Calculated properties

hexagonal Ru (0001)/rhombohedral Sr₃P₂O₈ (0001) stack by r2SCAN+rVV10 with HSE06 band edges (remark: this method failed a lab check: a barrier's change between two metals on one substrate) => n-type barrier height 4.48 eV, p-type barrier height 3.06 eV
Sn-terminated CaSnO₃ (010) covered by Pd (111) by r2SCAN+rVV10 with HSE06 band edges => n-type barrier height 1.93 eV
Pu2C3-type Y₂C₃ (100)/tetragonal K₂HgO₂ (001) stack by r2SCAN+rVV10 with HSE06 band edges (remark: this method failed a lab check: a barrier's change between two metals on one substrate) => n-type barrier height 0.64 eV, p-type barrier height 2.65 eV
GaPO₄ (011̄2) covered by Au (111) by r2SCAN+rVV10 with HSE06 band edges => n-type barrier height 2.37 eV
Sn in place of Ge at the interface of Al(001) on Ge(001), 1.55×10¹⁴ per cm² by DFT-r2SCAN (remark: an idealized interface; this method failed its lab check) => Schottky barrier height for electrons, φBn 0.15 eV, hole Schottky barrier height 0.20 eV
P21/m NbSe3(10-1) on Fd-3m C(110) by r2SCAN+rVV10 with HSE06 band edges (remark: this method failed a lab check: a barrier's change between two metals on one substrate) => n-type barrier height 3.64 eV, p-type barrier height 1.67 eV
Mg₂Er contact on GaN (101̄0) by r2SCAN with HSE06 band edges (remark: this method failed its lab check; 4f levels left out) => n-type barrier height 0.70 eV, p-type barrier height 2.46 eV
cubic HfW₂ (100)/orthorhombic SrBi₂Ta₂O₉ (100) stack by r2SCAN+rVV10 with HSE06 band edges (remark: this method failed a lab check: a barrier's change between two metals on one substrate) => n-type barrier height 0.72 eV, p-type barrier height 3.02 eV
a-SiO₁.₂₂N₀.₅₂/GaN gate stack by r2SCAN with hybrid band edges (remark: a learned potential made the glass; this method failed a lab check: barrier for electrons) => electron barrier from the semiconductor into the insulator 3.227 eV
α-V₃S (110)/β-BeO₂H₂ (001) stack by r2SCAN+rVV10 with HSE06 band edges (remark: this method failed a lab check: a barrier's change between two metals on one substrate) => n-type barrier height 1.56 eV, p-type barrier height 6.04 eV
ZrGe2 on CdZnTe2(110) by r2SCAN with HSE06 band edges (remark: this method failed a lab check: a barrier's change between two contacts on one III–V crystal; this method failed a lab check: a barrier's change between two nitrides or other such compounds on Si or Ge) => n-type barrier height 0.53 eV, p-type barrier height 0.95 eV
Nb₂Se₃ contact on Si (110) by r2SCAN with HSE06 band edges (remark: this method failed its lab check) => n-type barrier height 0.54 eV, p-type barrier height 0.58 eV
PtSi on InP(110) by r2SCAN with HSE06 band edges (remark: this method failed a lab check: a barrier's change between two contacts on one III–V crystal; this method failed a lab check: a barrier's change between two nitrides or other such compounds on Si or Ge) => n-type barrier height 0.35 eV, p-type barrier height 0.99 eV
tetragonal MoSi₂ (001)/cubic La₂O₃ (110) stack by r2SCAN+rVV10 with HSE06 band edges (remark: this method failed a lab check: a barrier's change between two metals on one substrate) => n-type barrier height 1.79 eV, p-type barrier height 3.12 eV
amorphous Be0.6Ti0.4O1.4 on GaN by r2SCAN with hybrid band edges (remark: a learned potential made the glass; this method failed a lab check: barrier for electrons) => electron barrier from the semiconductor into the insulator 0.905 eV
face-centered cubic Rh (110)/SiC (110) (F4̄3m) stack by r2SCAN+rVV10 with HSE06 band edges (remark: this method failed a lab check: a barrier's change between two metals on one substrate) => n-type barrier height 0.94 eV, p-type barrier height 1.29 eV
face-centered cubic Al (100)/tetragonal Cu₂WS₄ (001) stack by r2SCAN+rVV10 with HSE06 band edges (remark: this method failed a lab check: a barrier's change between two metals on one substrate) => n-type barrier height 0.60 eV, p-type barrier height 1.71 eV
ScNi₂Ga contact on InGaP₂ (110) by r2SCAN with HSE06 band edges (remark: this method failed its lab check) => n-type barrier height 0.88 eV, p-type barrier height 0.86 eV
1L-PtS₂ on a HfN (100) electrode by r2SCAN+rVV10 with HSE06 band edges (remark: the sheet didn't stay whole; this method failed a lab check: a barrier's change between two contacts, against spectra) => n-type barrier height 1.047 eV, p-type barrier height 1.603 eV
diamond-structured C (110) covered by Pb (111) by r2SCAN+rVV10 with HSE06 band edges => n-type barrier height 4.00 eV
polar orthorhombic hafnia-structured ZrO₂ (110) covered by V (110) by r2SCAN+rVV10 with HSE06 band edges => n-type barrier height 1.14 eV
ScAs contact on GaAs (001) by r2SCAN with HSE06 band edges (remark: this method failed a lab check: a barrier's change between two contacts on one III–V crystal; this method failed a lab check: a barrier's change between two nitrides or other such compounds on Si or Ge) => n-type barrier height 1.06 eV, p-type barrier height 0.17 eV [measured: ScAs on GaAs: Schottky barrier for electrons = 0.81 eV (n-type)]
MgIn contact on AlGaN₂ (0001) by r2SCAN with HSE06 band edges (remark: this method failed its lab check) => n-type barrier height 2.43 eV, p-type barrier height 1.76 eV
cubic HfN (100)/Nowotny–Juza LiZnN (100) stack by r2SCAN+rVV10 with HSE06 band edges (remark: this method failed a lab check: a barrier's change between two metals on one substrate) => n-type barrier height 0.15 eV, p-type barrier height 1.75 eV
P213 CoSi(110) on Fm-3m Cs2PbCl6(110) by r2SCAN+rVV10 with HSE06 band edges (remark: this method failed a lab check: a barrier's change between two metals on one substrate) => n-type barrier height 0.13 eV, p-type barrier height 2.29 eV
Mo contact on O-terminated diamond (001) by r2SCAN with HSE06 band edges (remark: this method failed its lab check) => n-type barrier height 3.58 eV, p-type barrier height 1.71 eV
monoclinic Nb₆C₅ (111̄)/tetragonal CsN₃ (101) stack by r2SCAN+rVV10 with HSE06 band edges (remark: this method failed a lab check: a barrier's change between two metals on one substrate) => n-type barrier height 1.09 eV, p-type barrier height 4.31 eV
NiGe on AlP(001) by r2SCAN with HSE06 band edges (remark: this method failed a lab check: a barrier's change between two contacts on one III–V crystal; this method failed a lab check: a barrier's change between two nitrides or other such compounds on Si or Ge) => n-type barrier height 0.78 eV, p-type barrier height 1.48 eV
3C-Ag (100)/tetragonal PbTiO₃ (100) stack by r2SCAN+rVV10 with HSE06 band edges (remark: this method failed a lab check: a barrier's change between two metals on one substrate) => n-type barrier height 0.43 eV, p-type barrier height 2.42 eV
Pd(111) on HfO2(100) (polar orthorhombic hafnia structure) by r2SCAN+rVV10 with HSE06 band edges => n-type barrier height 2.44 eV
bcc Cr (100)/chalcopyrite AgAlTe₂ (110) stack by r2SCAN+rVV10 with HSE06 band edges (remark: this method failed a lab check: a barrier's change between two metals on one substrate) => n-type barrier height 0.84 eV, p-type barrier height 1.13 eV
Nb₂AlC contact on SiGe (001) by r2SCAN with HSE06 band edges (remark: this method failed its lab check) => n-type barrier height 0.50 eV, p-type barrier height 0.53 eV